DFT results

We ran r2SCAN+D3(BJ) on a sheet of AuBr [P42/ncm] (2 layers) and found that its electron affinity is 3.5 eV.
When the (11-20) surface of wurtzite AlN [P63mc] (9.4 Å film) is calculated with PBEsol, the surface energy is 2.4 J/m2.